DFT results

Crystal; Space group; System; Functional; Result
Cd4BeS5; I-4; (100) surface, ending in S over Cd and Cd; DFT (r2SCAN); outer atoms move out from slab middle (S) 0.21 Å
SrGa2Sb2O7; R32; (10-14) surface, ending in O over Ga, O and SbO; DFT (r2SCAN); outer atoms move out from slab middle (O) -0.15 Å